DFT results

BaSr3O3 (R3m) | PBEsol | V/N 26.9 Å^3/atom
ZnVSc2N (P4/mmm) | PBEsol+DMFT | highest long-lived on-site d-electron moment in the paramagnetic (PM) phase 1.376 Bohr magnetons | largest instantaneous d-shell magnetic moment 2.223 Bohr magnetons
Ga2CuAuO4 (P-6m2) | HSE06 | calculated E_gap 1.45 eV
Ru2ZrSi (Fm-3m), -2% uniaxial strain parallel to [001] | HSE06 | calculated lowest direct band-gap energy E_dir 0.772 eV
CaMn2Sn2 (I4/mmm) | PET-OMat-S (machine-learned potential) | ΔHf -0.10 eV per atom
AlBiF6 (R-3) | LDA | ΔHf -3.15 eV per atom
L21 FeCo2Si, -2.4% uniaxial strain parallel to [001] | MACE-MPA-0 (machine-learned potential) (remark: without LO-TO splitting) | ω_max(Γ) 297 1/cm
HgLi2GeS2Se2 (C2) | DD-PBE0 | calculated lowest direct band-gap energy E_dir 2.400 eV